Simulation summary

1. polar orthorhombic (Pca21) Hf0.75Zr0.25O2 with La on 12.5% of the cation sites and compensating vacancies on 3.12% of the O sites, relaxed lattice parameters and positions (zero stress), one Hf21Zr7La4O62 SQS, no configurational averaging: DFT-PBEsol mean static relative permittivity at constant strain 26.7, static k value along the long a-axis at fixed strain 23.5, low-frequency dielectric constant along [010], clamped cell 26.3, static dielectric constant parallel to the polarization axis c at constant strain 30.3
2. tetragonal (P42/nmc) ZrO2 with Sn on 3.12% of the cation sites and uncompensated vacancies on 3.12% of the O sites, stress-free, one quasi-random Zr31SnO62 cell: r2SCAN+rVV10 (remark: this method missed its lab check) mean static relative permittivity at constant strain 46.0, minimum principal value of the static relative permittivity tensor at fixed strain 19.8, intermediate principal low-frequency dielectric constant at constant strain, ionic plus electronic 55.1, largest principal low-frequency dielectric constant, clamped (fixed strain) 63.2
3. P21/c monoclinic Hf0.5Zr0.5O2 with 3.12% Al and 3.12% Y cation-site substitution and 1.56% compensating O-site vacancies, relaxed lattice parameters and positions (zero stress), one Hf15Zr15AlYO63 SQS, no configurational averaging: hybrid DFT (HSE06) mean static relative permittivity at constant strain 18.1, minimum principal value of the static relative permittivity tensor at fixed strain 15.7, intermediate principal low-frequency dielectric constant at constant strain, ionic plus electronic 18.9, largest principal low-frequency dielectric constant, clamped (fixed strain) 19.7
4. In-doped monoclinic ZrO2 (P21/c) with In on 6.25% of cation sites and charge-compensating vacancies on 1.56% of O sites, epitaxially strained to the (001) plane of the polar phase at -2% biaxial strain, in its own lowest-energy orientation, single Zr30In2O63 SQS: DFT (LDA) (remark: not checked against measurements) mean static relative permittivity at constant strain 18.3, clamped static out-of-plane κ for the long axis along the film normal and the 2-fold axis in the film plane 15.6, average ion-clamped dielectric constant ε∞ 5.27, minimum principal value of the static relative permittivity tensor at fixed strain 15.5, intermediate principal low-frequency dielectric constant at constant strain, ionic plus electronic 19.1, largest principal low-frequency dielectric constant, clamped (fixed strain) 20.3